Simulation summary

| Formula | System | Theory | Remark | Result |
|---|---|---|---|---|
| Cu at the (10-13)[1-210] symmetric tilt grain boundary in hcp Ru | substituted for Ru, areal solute concentration 1.5 atoms/nm² | LAK + Landauer transport | the same calculation in r2SCAN missed its lab check on pure metals' clean boundaries; may not be converged | additional specific resistance due to the solute 0.059 fΩ m²; area-normalized resistance 0.377 fΩ m²; mean electron reflection probability 40.1 %; G/A (Landauer) 1.063 ×10¹⁵ S/m² |
| C at the asymmetric 33.6° grain boundary (-2 -13 5)/(-3 -3 2) (Σ33) in bcc Mo | lowest-energy decoration found, 5.73 solute atoms per nm² | LAK + Landauer transport | the same calculation in r2SCAN missed its lab check on pure metals' clean boundaries; a lower structure may exist | additional specific resistance due to the solute 0.243 fΩ m²; area-normalized resistance 1.13 fΩ m²; average probability that an electron coming from the (-2 -13 5) grain is reflected 57.2 %; average probability that an electron coming from the (-3 -3 2) grain is reflected 56.8 %; G/A (Landauer) 0.5045 ×10¹⁵ S/m² |
| Mn at the Σ27 (115)[1-10] symmetric tilt grain boundary in fcc Cu | substituting for Cu, 3.01 solute atoms per nm² | LDA + Landauer transport | the same calculation in r2SCAN missed its lab check on pure metals' clean boundaries; may depend on the cell's size; what a magnetic solute adds depends strongly on the functional; may not be converged; the boundary changed form in its last relaxation | additional specific resistance due to the solute 0.108 fΩ m²; area-normalized resistance 0.227 fΩ m²; mean electron reflection probability 20.4 %; G/A (Landauer) 0.9015 ×10¹⁵ S/m² |
| Si substituting for Al at the Σ3 (112)[1-10] symmetric tilt grain boundary in CsCl-type RuAl | 2.29 solute atoms per nm² | r2SCAN + Landauer transport | this method missed its lab check on pure metals' clean boundaries; the solute hardly binds there; the solute's site lies off the boundary plane; may not be converged | additional specific resistance due to the solute 0.017 fΩ m²; area-normalized resistance 0.673 fΩ m²; mean electron reflection probability 47.9 %; G/A (Landauer) 0.7123 ×10¹⁵ S/m² |